Computed values

formula & space group & case & functional & result \\
\hline
NbPd$_2$Al intermetallic & P4/mmm, tetragonal & - & MS-B86bl & density of states within about 0.2 eV of the Fermi level 0.591 states/eV per atom; mean Fermi velocity 4.771 10⁵ m/s \\
HfPt$_2$Si$_2$ (hafnium platinum silicide) & I4/mmm, tetragonal & - & r²SCAN & energy of formation -0.8 eV per atom \\
YIn2S3 & P-3m1 & on the lattice of YSc2S3 & PBEsol+SOC & density of states within about 0.2 eV of the Fermi level 0.521 states/eV per atom \\
SnGe5 & P3m1 & at 6 GPa & r²SCAN & change in volume -7.619 % \\
La$_2$AgCu intermetallic & P4/mmm, tetragonal & - & LDA & density of states within about 0.2 eV of the Fermi level 1.043 states/eV per atom; mean Fermi velocity 3.787 10⁵ m/s \\
Mg2Mn3O8 & P63mc & - & r²SCAN & net moment 0.7 μB per atom \\
Fe4Pt5 & I4/mmm & - & PBEsol+DMFT & largest lasting moment of a d shell in the paramagnet 2.522 μB; largest instantaneous moment of a d shell 2.784 μB \\
Sr$_2$TiRuO$_6$ (strontium titanium ruthenium oxide) & Fm$\bar{3}$m, cubic & - & SCAN & net moment 0.2 μB per atom \\
3R-AgAlO$_2$ & - & +1.6% biaxial strain in the (10-10) plane & HSE06 & energy relative to the unstrained cell 7.261 meV/atom; mean in-plane stress, positive in tension 6.369 GPa \\
Ag$_9$Li intermetallic & P4/mmm, tetragonal & - & PBEsol & bulk modulus 92 GPa \\
A15 Mo$_3$Sn & Pm$\bar{3}$n, cubic & +1.6% biaxial strain in the (110) plane & HSE06 & calculated band gap 0.0 eV \\
NaMnCl$_3$ (sodium manganese chloride) & R$\bar{3}$, rhombohedral & - & HSE06+BSE & binding energy of the lowest direct exciton 1.050 eV; energy of the lowest bright exciton 4.929 eV; refractive index at 589 nm with excitons 1.743 \\